Relaxed structures from a DFT study of Al(C2H5)3 adsorbed on Al/Co-terminated CoAl(110) precovered with 4.4 Cl per nm²

They can include metastable forms and reference structures, such as a clean host or a free molecule. Learned potentials proposed many of the starting structures, and made any amorphous part.

A slab (Al33C6Cl4Co32H15), relaxed in rev-vdW-DF2 with the first 32 atoms held:
90
Lattice="9.8332 0 0 -3.2777 9.2708 0 0 0 25" pbc="T T F"
Al 0 0 6
Co 2.458 0 6
Al 4.917 0 6
Co 7.375 0 6
Co -0.819 2.318 6
Al 1.639 2.318 6
Co 4.097 2.318 6
Al 6.555 2.318 6
Al -1.639 4.635 6
Co 0.819 4.635 6
Al 3.278 4.635 6
Co 5.736 4.635 6
Co -2.458 6.953 6
Al 0 6.953 6
Co 2.458 6.953 6
Al 4.917 6.953 6
Co 0.819 1.159 8.007
Al 3.278 1.159 8.007
Co 5.736 1.159 8.007
Al 8.194 1.159 8.007
Al 0 3.477 8.007
Co 2.458 3.477 8.007
Al 4.917 3.477 8.007
Co 7.375 3.477 8.007
Co -0.819 5.794 8.007
Al 1.639 5.794 8.007
Co 4.097 5.794 8.007
Al 6.555 5.794 8.007
Al -1.639 8.112 8.007
Co 0.819 8.112 8.007
Al 3.278 8.112 8.007
Co 5.736 8.112 8.007
Co 7.38 0.005 10.009
Al 9.827 0.006 9.971
Co -0.825 2.332 9.992
Al 1.627 2.302 10.016
Co 4.106 2.306 10.028
Al 6.552 2.334 10.009
Co 0.82 4.627 10.024
Al 3.273 4.629 10.021
Al -1.628 4.661 10.025
Co 5.724 4.661 9.994
Co -2.45 6.946 9.996
Al 0 6.934 10.031
Co 2.44 6.954 10.032
Al 4.91 6.963 10.016
Co -0.817 9.257 10.008
Al 1.643 9.266 10.015
Co 0.68 1.141 11.932
Co 5.685 1.205 11.938
Co 2.37 3.465 11.937
Co 7.372 3.577 11.945
Co 4.117 5.767 11.949
Co 5.73 8.204 11.905
Al -1.647 8.088 12.002
Co 0.779 8.13 11.981
Al 3.242 1.158 12.054
Al 8.107 1.258 12.08
Al -0.051 3.481 12.105
Al 4.937 3.501 12.091
Al 1.636 5.776 12.095
Al 6.524 5.841 12.076
Al 3.298 8.13 12.063
Co -0.784 5.868 12.169
H 1.214 8.186 13.62
Cl -2.917 9.004 13.816
Cl 6.584 0.604 14.012
Cl 3.128 2.569 13.964
Cl 3.117 6.084 13.998
C -0.286 6.486 14.093
Al 7.723 4.461 14.206
C 0.386 7.836 14.355
H 0.34 5.698 14.54
H -0.325 8.653 14.526
H 5.745 6.307 14.578
H 0.447 2.406 14.688
H -1.225 6.521 14.677
C 6.37 5.621 15.174
H 1.054 7.794 15.236
H 4.896 3.997 15.394
H 0.948 3.894 15.501
C 0.263 3.033 15.575
C -1.195 3.46 15.671
H 7.997 2.573 15.834
H 6.954 6.273 15.851
C 5.469 4.702 16.016
H 0.59 2.441 16.447
H -1.348 4.102 16.559
H 4.732 5.279 16.6
H 6.056 4.102 16.728

A slab (Al33C6Cl4Co32H15), relaxed in rev-vdW-DF2 with the first 32 atoms held:
90
Lattice="9.8332 0 0 -3.2777 9.2708 0 0 0 25" pbc="T T F"
Al 0 0 6
Co 2.458 0 6
Al 4.917 0 6
Co 7.375 0 6
Co -0.819 2.318 6
Al 1.639 2.318 6
Co 4.097 2.318 6
Al 6.555 2.318 6
Al -1.639 4.635 6
Co 0.819 4.635 6
Al 3.278 4.635 6
Co 5.736 4.635 6
Co -2.458 6.953 6
Al 0 6.953 6
Co 2.458 6.953 6
Al 4.917 6.953 6
Co 0.819 1.159 8.007
Al 3.278 1.159 8.007
Co 5.736 1.159 8.007
Al 8.194 1.159 8.007
Al 0 3.477 8.007
Co 2.458 3.477 8.007
Al 4.917 3.477 8.007
Co 7.375 3.477 8.007
Co -0.819 5.794 8.007
Al 1.639 5.794 8.007
Co 4.097 5.794 8.007
Al 6.555 5.794 8.007
Al -1.639 8.112 8.007
Co 0.819 8.112 8.007
Al 3.278 8.112 8.007
Co 5.736 8.112 8.007
Al 4.918 0.001 10.012
Co 7.379 0.005 9.974
Co -0.826 2.334 10.002
Al 1.629 2.306 10.007
Co 4.098 2.311 10.006
Al 6.557 2.34 9.992
Co 0.805 4.633 10.029
Al 3.265 4.637 10.012
Co 5.735 4.654 10.013
Co -2.446 6.937 10.013
Al 0 6.936 10.037
Co 2.44 6.959 10.022
Al 4.916 6.964 10.012
Al -3.274 9.268 9.976
Co -0.812 9.257 10.006
Al -1.641 4.643 10.087
Co 0.726 1.15 11.927
Co 5.743 1.235 11.916
Co 2.359 3.474 11.931
Co 4.129 5.787 11.94
Co 5.726 8.188 11.928
Al 3.273 1.164 12.036
Al 8.182 1.166 11.99
Al 4.838 3.52 12.036
Al -1.643 8.095 12.003
Co 0.794 8.135 11.996
Al 3.29 8.142 12.014
Al -0.046 3.484 12.095
Co 7.288 3.486 12.083
Al 1.663 5.782 12.088
Al 6.536 5.824 12.095
Co -0.765 5.876 12.229
H 1.244 8.262 13.626
Cl -2.919 9.027 13.824
Cl 6.826 1.921 13.863
Cl 3.226 2.65 13.947
Cl 3.182 6.206 14.001
C -0.199 6.519 14.168
Al 7.982 4.804 14.271
C 0.404 7.918 14.354
H 5.774 6.375 14.528
H -0.345 8.708 14.477
H 0.526 5.798 14.573
H 0.483 2.446 14.844
H -1.034 6.554 14.907
C 6.435 5.764 15.164
H 1.047 7.944 15.256
H 1.194 3.972 15.381
H 5.09 4.038 15.373
C 0.436 3.214 15.633
C -0.96 3.812 15.756
H 6.924 6.495 15.839
C 5.585 4.796 15.999
H 8.159 3.03 16.068
H 4.787 5.325 16.546
H 0.772 2.731 16.567
H -0.979 4.556 16.578
H 6.194 4.257 16.741

A slab (Al33C6Cl4Co32H15), relaxed in rev-vdW-DF2 with the first 32 atoms held:
90
Lattice="9.8332 0 0 -3.2777 9.2708 0 0 0 25" pbc="T T F"
Al 0 0 6
Co 2.458 0 6
Al 4.917 0 6
Co 7.375 0 6
Co -0.819 2.318 6
Al 1.639 2.318 6
Co 4.097 2.318 6
Al 6.555 2.318 6
Al -1.639 4.635 6
Co 0.819 4.635 6
Al 3.278 4.635 6
Co 5.736 4.635 6
Co -2.458 6.953 6
Al 0 6.953 6
Co 2.458 6.953 6
Al 4.917 6.953 6
Co 0.819 1.159 8.007
Al 3.278 1.159 8.007
Co 5.736 1.159 8.007
Al 8.194 1.159 8.007
Al 0 3.477 8.007
Co 2.458 3.477 8.007
Al 4.917 3.477 8.007
Co 7.375 3.477 8.007
Co -0.819 5.794 8.007
Al 1.639 5.794 8.007
Co 4.097 5.794 8.007
Al 6.555 5.794 8.007
Al -1.639 8.112 8.007
Co 0.819 8.112 8.007
Al 3.278 8.112 8.007
Co 5.736 8.112 8.007
Co 2.452 0.001 10.012
Al 4.92 0.006 9.992
Al 9.831 0 10.016
Al 1.634 2.319 9.968
Co 4.093 2.325 9.985
Al 6.56 2.314 9.995
Co 9.006 2.318 10.017
Co 0.826 4.639 10.028
Co 5.731 4.637 10.016
Al 8.19 4.641 10.016
Co 2.461 6.949 10.025
Al 4.907 6.937 10.047
Co -2.459 6.951 10.004
Al -0.005 6.955 10.006
Co 4.099 9.268 9.999
Al 3.284 4.648 10.063
Co 0.857 1.227 11.909
Co 5.754 1.172 11.907
Co 2.42 3.386 11.928
Co 7.276 3.504 11.931
Co -0.863 5.867 11.935
Co 0.88 8.091 11.903
Al 3.327 1.12 12.049
Co 5.704 8.098 11.965
Al 8.245 1.125 12.124
Al -0.075 3.515 12.063
Al 4.878 3.473 12.056
Al 1.662 5.774 12.116
Al 6.552 5.818 12.094
Al 3.276 8.114 12.069
Al -1.692 8.165 12.124
Co 4.1 5.766 12.251
Cl 1.547 2.402 13.824
Cl 8.107 2.829 13.937
Cl -0.026 8.79 13.928
H 6.004 0.808 14.02
Cl 0.172 5.526 13.98
Al 4.845 7.385 14.193
H 2.937 4.756 14.322
C 3.945 5.192 14.293
H 4.857 3.191 14.463
C 4.918 4.193 14.931
H 5.969 4.507 14.873
H 2.317 7.644 14.895
H 7.272 6.778 15.038
C 6.172 0.444 15.079
H 3.786 5.991 15.059
C 3.223 8.233 15.123
H 0.491 0.062 15.216
H 6.984 1.062 15.482
C 6.377 7.255 15.474
H 5.242 0.697 15.615
H 4.671 4.038 15.997
C 6.733 8.648 16.02
H 3.482 7.976 16.172
H 6.055 6.599 16.306
H 5.874 9.117 16.527
H -2.276 8.608 16.752

A slab (Al33C6Cl4Co32H15), relaxed in rev-vdW-DF2 with the first 32 atoms held:
90
Lattice="9.8332 0 0 -3.2777 9.2708 0 0 0 25" pbc="T T F"
Al 0 0 6
Co 2.458 0 6
Al 4.917 0 6
Co 7.375 0 6
Co -0.819 2.318 6
Al 1.639 2.318 6
Co 4.097 2.318 6
Al 6.555 2.318 6
Al -1.639 4.635 6
Co 0.819 4.635 6
Al 3.278 4.635 6
Co 5.736 4.635 6
Co -2.458 6.953 6
Al 0 6.953 6
Co 2.458 6.953 6
Al 4.917 6.953 6
Co 0.819 1.159 8.007
Al 3.278 1.159 8.007
Co 5.736 1.159 8.007
Al 8.194 1.159 8.007
Al 0 3.477 8.007
Co 2.458 3.477 8.007
Al 4.917 3.477 8.007
Co 7.375 3.477 8.007
Co -0.819 5.794 8.007
Al 1.639 5.794 8.007
Co 4.097 5.794 8.007
Al 6.555 5.794 8.007
Al -1.639 8.112 8.007
Co 0.819 8.112 8.007
Al 3.278 8.112 8.007
Co 5.736 8.112 8.007
Co 2.459 0.007 9.98
Co 7.383 0.002 10.028
Al 9.82 0.004 10.045
Al 1.629 2.321 9.968
Co 4.084 2.312 10.002
Al 6.551 2.317 10.022
Co 9.005 2.318 10.023
Co 0.822 4.642 9.991
Al 3.303 4.636 10.03
Al 8.186 4.644 10.023
Co 5.742 4.65 10.019
Al 0 6.945 9.971
Co 2.483 6.93 10.005
Co 7.357 6.959 10.004
Al 1.629 9.261 10.013
Al 4.923 6.955 10.095
Co 0.889 1.222 11.936
Co 2.439 3.401 11.897
Co -0.824 5.891 11.943
Co 0.748 8.032 11.919
Co 5.738 1.106 11.952
Al 4.888 3.468 12.007
Co 7.3 3.496 11.986
Al -0.075 3.558 12.005
Al 1.725 5.72 12
Al 3.233 8.115 11.988
Al -1.663 8.169 11.963
Al 3.31 1.1 12.092
Al 8.199 1.18 12.113
Al 6.588 5.802 12.085
Co 4.115 5.799 12.247
Co 5.727 8.156 12.191
H -3.071 8.923 13.67
Cl 1.277 2.649 13.799
Cl 0.443 6.533 13.782
Cl 4.665 1.377 14.035
Cl 7.829 2.577 14.043
H 3.663 4.228 14.055
Al 4.462 7.277 14.222
C 3.999 5.206 14.422
C 6.238 8.281 14.445
H -2.187 6.615 14.822
H 6.04 4.539 14.907
H 3.098 5.559 14.959
H 5.79 9.102 15.034
C -2.495 7.578 15.257
H -1.59 8.205 15.339
C 5.152 4.941 15.417
H 3.527 9.216 15.53
H 1.333 8.095 15.712
C 3.513 8.135 15.763
H 5.473 5.829 15.987
H 4.83 4.197 16.165
H 6.994 7.375 16.283
C 2.157 7.755 16.353
H 2.04 6.668 16.494
H 4.291 8.014 16.546
H 2.006 8.221 17.342

A slab (Al33C6Cl4Co32H15), relaxed in rev-vdW-DF2 with the first 32 atoms held:
90
Lattice="9.8332 0 0 -3.2777 9.2708 0 0 0 25" pbc="T T F"
Al 0 0 6
Co 2.458 0 6
Al 4.917 0 6
Co 7.375 0 6
Co -0.819 2.318 6
Al 1.639 2.318 6
Co 4.097 2.318 6
Al 6.555 2.318 6
Al -1.639 4.635 6
Co 0.819 4.635 6
Al 3.278 4.635 6
Co 5.736 4.635 6
Co -2.458 6.953 6
Al 0 6.953 6
Co 2.458 6.953 6
Al 4.917 6.953 6
Co 0.819 1.159 8.007
Al 3.278 1.159 8.007
Co 5.736 1.159 8.007
Al 8.194 1.159 8.007
Al 0 3.477 8.007
Co 2.458 3.477 8.007
Al 4.917 3.477 8.007
Co 7.375 3.477 8.007
Co -0.819 5.794 8.007
Al 1.639 5.794 8.007
Co 4.097 5.794 8.007
Al 6.555 5.794 8.007
Al -1.639 8.112 8.007
Co 0.819 8.112 8.007
Al 3.278 8.112 8.007
Co 5.736 8.112 8.007
Co 2.457 0.006 10.014
Al 9.827 0 10.02
Co -0.811 2.317 10.013
Al 1.655 2.325 10.008
Co 4.101 2.308 9.998
Co 0.816 4.645 9.984
Al 3.289 4.632 9.988
Co 5.763 4.619 10.017
Al 4.91 6.937 10.023
Al -0.014 6.965 9.978
Co 2.462 6.958 9.995
Co 7.359 6.954 10.004
Al 1.639 9.268 10.012
Co 4.09 9.262 10.023
Al 6.577 2.315 10.05
Al 8.191 4.626 10.068
Co 0.817 1.244 11.949
Co 2.531 3.504 11.933
Co 0.823 8.048 11.934
Co 5.737 1.121 11.973
Al 8.212 1.138 12.034
Al 4.977 3.399 12.005
Al 0.005 3.529 12.014
Co 4.152 5.673 11.959
Co -0.742 5.848 11.95
Al 1.648 5.808 11.975
Co 5.759 8.031 11.955
Al -1.707 8.152 12.032
Al 3.303 1.127 12.09
Al 6.609 5.767 12.083
Al 3.257 8.089 12.098
Co 7.402 3.452 12.289
Cl 2.842 5.021 13.824
Cl -0.312 7.28 13.812
H 5.542 1.034 13.892
Cl 1.786 1.183 14.021
Cl 4.801 8.44 14.003
H 8.494 1.892 14.227
C 8.17 2.947 14.293
H 0.451 3.552 14.358
Al 6.248 4.034 14.409
C -0.494 3.739 14.898
H -0.663 4.822 14.894
H 6.795 6.562 14.904
C 5.333 1.236 14.992
H 3.942 2.891 14.972
H 7.454 2.765 15.146
H 4.525 0.532 15.249
C 4.991 2.697 15.241
H 6.251 0.908 15.503
C 6.55 5.672 15.508
H -0.303 3.414 15.936
H 4.445 6.182 15.898
H 7.459 5.477 16.109
H 5.052 2.908 16.326
C 5.377 5.993 16.45
H 5.581 6.893 17.055
H 5.179 5.167 17.15

A slab (Al33C6Cl4Co32H15), relaxed in rev-vdW-DF2 with the first 32 atoms held:
90
Lattice="9.8332 0 0 -3.2777 9.2708 0 0 0 25" pbc="T T F"
Al 0 0 6
Co 2.458 0 6
Al 4.917 0 6
Co 7.375 0 6
Co -0.819 2.318 6
Al 1.639 2.318 6
Co 4.097 2.318 6
Al 6.555 2.318 6
Al -1.639 4.635 6
Co 0.819 4.635 6
Al 3.278 4.635 6
Co 5.736 4.635 6
Co -2.458 6.953 6
Al 0 6.953 6
Co 2.458 6.953 6
Al 4.917 6.953 6
Co 0.819 1.159 8.007
Al 3.278 1.159 8.007
Co 5.736 1.159 8.007
Al 8.194 1.159 8.007
Al 0 3.477 8.007
Co 2.458 3.477 8.007
Al 4.917 3.477 8.007
Co 7.375 3.477 8.007
Co -0.819 5.794 8.007
Al 1.639 5.794 8.007
Co 4.097 5.794 8.007
Al 6.555 5.794 8.007
Al -1.639 8.112 8.007
Co 0.819 8.112 8.007
Al 3.278 8.112 8.007
Co 5.736 8.112 8.007
Co 2.458 0 10.01
Al 4.907 0.007 10.037
Co 7.374 -0.001 10.011
Co -0.819 2.318 10.01
Al 1.641 2.317 9.995
Co 4.097 2.316 10.012
Al 6.555 2.317 9.994
Co 0.818 4.633 10.005
Al 3.29 4.626 10.035
Co 5.737 4.635 10.011
Al 8.185 4.642 10.036
Co -2.459 6.953 10.009
Al -0.001 6.954 9.992
Co 2.46 6.955 10.005
Al 4.917 6.951 9.996
Al -3.269 9.264 10.035
Al 8.315 1.074 12.021
Co 0.915 1.223 11.981
Co 5.768 1.269 11.984
Co 2.428 3.364 11.989
Co 7.283 3.411 11.98
Al -0.117 3.561 12.024
Al 1.76 5.707 11.996
Co -0.776 5.9 11.983
Co 4.191 5.859 11.989
Co 0.734 8.035 11.983
Co 5.703 7.999 11.984
Al 3.158 8.195 12.025
Al 3.377 1.085 12.099
Al 4.821 3.544 12.095
Al 6.656 5.725 12.092
Al -1.737 8.179 12.078
Cl 7.067 1.971 13.818
Cl 1.13 2.661 13.823
Cl 4.405 7.307 13.83
Cl 0.455 6.639 13.861
H 2.589 0.297 14.843
H 7.174 7.194 14.887
H 7.909 4.732 15.15
H 5.1 0.117 15.317
H 6.198 4.971 15.559
H 4.494 1.733 15.73
C 2.977 0.128 15.87
C 7.229 5.243 15.853
C -2.374 6.761 15.868
C 4.411 0.661 15.986
H 1.238 4.747 15.988
Al -0.558 7.466 16.25
H 2.298 0.719 16.515
H 6.758 7.239 16.58
H 7.404 4.798 16.846
H 4.802 0.544 17.009
C 0.974 4.971 17.035
H 1.801 6.982 17.081
H 0.039 4.43 17.247
C 0.831 6.484 17.268
H 1.76 4.52 17.663
H 0.627 6.672 18.341

A slab (Al33C6Cl4Co32H15), relaxed in rev-vdW-DF2 with the first 32 atoms held:
90
Lattice="9.8332 0 0 -3.2777 9.2708 0 0 0 25" pbc="T T F"
Al 0 0 6
Co 2.458 0 6
Al 4.917 0 6
Co 7.375 0 6
Co -0.819 2.318 6
Al 1.639 2.318 6
Co 4.097 2.318 6
Al 6.555 2.318 6
Al -1.639 4.635 6
Co 0.819 4.635 6
Al 3.278 4.635 6
Co 5.736 4.635 6
Co -2.458 6.953 6
Al 0 6.953 6
Co 2.458 6.953 6
Al 4.917 6.953 6
Co 0.819 1.159 8.007
Al 3.278 1.159 8.007
Co 5.736 1.159 8.007
Al 8.194 1.159 8.007
Al 0 3.477 8.007
Co 2.458 3.477 8.007
Al 4.917 3.477 8.007
Co 7.375 3.477 8.007
Co -0.819 5.794 8.007
Al 1.639 5.794 8.007
Co 4.097 5.794 8.007
Al 6.555 5.794 8.007
Al -1.639 8.112 8.007
Co 0.819 8.112 8.007
Al 3.278 8.112 8.007
Co 5.736 8.112 8.007
Al 4.896 0.008 9.971
Co 7.365 0.007 9.988
Co -0.814 2.316 10.021
Al 1.633 2.327 10.031
Co 4.103 2.332 10.016
Co 0.832 4.627 10
Al 3.286 4.646 10.014
Co 5.745 4.625 10.02
Al 8.197 4.611 10.032
Co -2.455 6.955 10.005
Al 0.002 6.956 10.013
Co 2.451 6.954 9.995
Al 4.92 6.951 9.997
Co -0.837 9.266 10.025
Al 6.551 9.256 10.018
Al 6.569 2.328 10.053
Co 5.713 1.077 11.921
Co -0.818 5.757 11.939
Co 4.168 5.811 11.95
Co 5.734 8.041 11.948
Co 0.874 8.149 11.943
Co 0.729 1.135 11.972
Al 3.196 1.214 11.994
Al 8.15 1.15 12.042
Co 2.471 3.579 11.969
Al 6.627 5.753 12.045
Al 3.264 8.11 11.988
Al 0.042 3.474 12.108
Al 4.985 3.451 12.086
Al 1.589 5.842 12.08
Co 7.406 3.446 12.24
Al -1.583 8.035 12.154
Cl 4.512 0.303 13.783
Cl 4.444 7.275 13.835
Cl 1.118 0.169 13.998
Cl 3.559 3.601 13.98
Al -1.271 5.005 14.21
C 7.107 3.018 14.273
H 6.028 2.821 14.36
H 7.495 0.879 14.521
H 8.93 1.887 14.821
H 0.854 3.444 14.777
H 1.649 5.906 14.828
C 7.839 1.844 14.934
H 7.156 3.883 14.983
H 6.692 6.719 14.977
C 0.267 4.242 15.263
C 7.582 6.261 15.435
H -1.537 7.097 15.556
C 1.197 5.385 15.694
H 7.624 1.809 16.018
H -0.183 3.774 16.158
H 2.037 5.03 16.314
H 0.659 6.154 16.271
H 6.433 4.92 16.747
C 7.219 5.69 16.815
H -1.748 5.227 17.313
H 6.837 6.473 17.492

A slab (Al32Cl4Co32), relaxed in rev-vdW-DF2 with the first 32 atoms held:
68
Lattice="9.8332 0 0 -3.2777 9.2708 0 0 0 25" pbc="T T F"
Al 0 0 6
Co 2.458 0 6
Al 4.917 0 6
Co 7.375 0 6
Co -0.819 2.318 6
Al 1.639 2.318 6
Co 4.097 2.318 6
Al 6.555 2.318 6
Al -1.639 4.635 6
Co 0.819 4.635 6
Al 3.278 4.635 6
Co 5.736 4.635 6
Co -2.458 6.953 6
Al 0 6.953 6
Co 2.458 6.953 6
Al 4.917 6.953 6
Co 0.819 1.159 8.007
Al 3.278 1.159 8.007
Co 5.736 1.159 8.007
Al 8.194 1.159 8.007
Al 0 3.477 8.007
Co 2.458 3.477 8.007
Al 4.917 3.477 8.007
Co 7.375 3.477 8.007
Co -0.819 5.794 8.007
Al 1.639 5.794 8.007
Co 4.097 5.794 8.007
Al 6.555 5.794 8.007
Al -1.639 8.112 8.007
Co 0.819 8.112 8.007
Al 3.278 8.112 8.007
Co 5.736 8.112 8.007
Al 4.901 0.011 9.982
Co 7.37 0.003 9.999
Co -0.802 2.302 10.004
Al 1.626 2.326 10.043
Co 4.095 2.333 10.027
Al 6.559 2.317 10.02
Al -1.628 4.628 9.991
Co 0.841 4.624 10.004
Al 3.287 4.644 10.024
Co 5.727 4.631 10.008
Al 4.923 6.948 10.006
Co -2.457 6.964 10.009
Al 0.002 6.95 10.019
Co 2.454 6.956 9.999
Co -0.835 9.267 10.027
Al 6.55 9.26 10.024
Co 7.423 3.492 11.926
Co -0.816 5.745 11.925
Co 0.719 1.116 11.995
Co 5.722 1.085 11.951
Al 3.187 1.222 11.998
Co 2.466 3.584 11.996
Co 4.161 5.81 11.963
Co 5.742 8.047 11.962
Co 0.884 8.147 11.95
Al 3.277 8.111 12.007
Al 8.131 1.183 12.078
Al 5.017 3.439 12.14
Al 0.02 3.463 12.134
Al 6.628 5.744 12.078
Al 1.597 5.846 12.077
Al -1.57 8.031 12.141
Cl 4.475 0.31 13.769
Cl 4.486 7.258 13.846
Cl 1.041 0.077 14.001
Cl 3.553 3.629 14.002
